When TaNbW in #12 is calculated with r2SCAN, the E$_{form}$ is -0.05 eV per atom.